{"compound": "Mn2AgAl", "space_group": "P4/mmm", "system": "(001) surface, slab: large", "method": "RPBE", "adsorption energy of H by RPBE [eV]": -0.39, "adsorption energy of N by RPBE [eV]": -1.62, "adsorption energy of H less that of N by RPBE [eV]": 1.22}
{"compound": "(10-11)-oriented Mo3OS3 surface", "space_group": "R-3", "method": "RPBE", "adsorption energy of H by RPBE [eV]": -0.38, "adsorption energy of OH by RPBE [eV]": 0.07, "adsorption energy of H less that of OH by RPBE [eV]": -0.44}
{"compound": "(010)-oriented SnZr3 surface", "space_group": "Cmcm", "system": "slab: large", "method": "RPBE", "adsorption energy of H by RPBE [eV]": 0.14}
{"compound": "(001)-oriented WTi4Ge5Sb5 surface", "space_group": "P4/nmm", "system": "slab: large", "method": "RPBE", "adsorption energy of H by RPBE [eV]": -0.03, "adsorption energy of OH by RPBE [eV]": 0.47, "adsorption energy of H less that of OH by RPBE [eV]": -0.50}
{"compound": "Ag2MgSiS4", "space_group": "I-42m", "system": "(001) surface", "method": "RPBE", "adsorption energy of H by RPBE [eV]": 1.50}
{"compound": "(103)-oriented Ni2MgGe2 surface", "space_group": "I4/mmm", "method": "RPBE", "adsorption energy of H by RPBE [eV]": 0.09, "adsorption energy of S by RPBE [eV]": -0.83, "adsorption energy of H less that of S by RPBE [eV]": 0.92}
{"compound": "(001)-oriented Pt3Ru4 surface", "space_group": "I4/mmm", "method": "RPBE", "adsorption energy of H by RPBE [eV]": -0.25}
{"compound": "(110)-oriented GaTaSi surface", "space_group": "Fdd2", "system": "slab: large", "method": "RPBE", "adsorption energy of H by RPBE [eV]": -0.41, "adsorption energy of N by RPBE [eV]": -1.15, "adsorption energy of H less that of N by RPBE [eV]": 0.73}